AuUP2O8 (C2/m, no. 12) by r2SCAN+U => electron effective mass m_n* (density of states) 7.3 mₑ, effective DOS N_c (T = 300 K) 5e+20 cm⁻³, spacing of the two lowest conduction bands in the spin channel of the CBM 0.05 eV, m_h* 29 mₑ, DOS effective mass m*_DOS (holes) 19 mₑ, effective density of states in the valence band at 300 K 2.1e+21 cm⁻³